Simulation summary

crystal; space group; case; functional; density of states within about 0.4 eV of the Fermi energy [states/eV per atom]
AgAu5Ba8; I-4; neutral vacant Ba site (next to 3 Au), 28-atom cell; r2SCAN; 0.750
OsAcRb2O6; Fm-3m; -; r2SCAN; 0.507